Calculated properties

Formula, Case, Theory, Remark, Standard Gibbs energy change at 25 °C [kJ/mol]
"the aqueous conversion of [Ta(C6H4O2)2(OH)(H2O)2] (pentagonal bipyramidal, singlet, ligand bound by 4 phenolic O) to [Ta(C6H4O2)(C6H5O2)(OH)2(H2O)] (octahedral, singlet, ligand bound by 3 phenolic O, protonated at phenolic O)", "balanced by liquid water; ligand, in any protonation state: catecholate", ωB97M-V/SMD//B3LYP-D4 with 12 explicit outer waters and a learned potential's vibrations, not checked against measurements; unsure by about 10 kJ/mol, 7.0
"aqueous conversion of [Mg(SO4)(OH)(H2O)4]⁻ (octahedral, singlet, ligand bound by 1 sulfuryl O) to [Mg(SO4)(OH)(H2O)3]⁻ (trigonal bipyramidal, singlet, ligand bound by 1 sulfuryl O)", "balanced by liquid water; ligand, in any protonation state: sulfate", ωB97M-V/SMD//B3LYP-D4 with no outer waters, not checked against measurements, -3.4